Simulation summary

CaMo3S4 (P-1) by r²SCAN → shear modulus 37 GPa, Young's modulus 90 GPa
Be$_{4}$TeO$_{7}$ (No. 216) by HSE06 → theoretical band gap 3.53 eV
AgCuCdInS4 (I-4) by r²SCAN → formation energy -0.51 eV/atom
K6Sn2SiS9 (Pnma), (001) surface by r²SCAN → surface energy 0.25 J/m2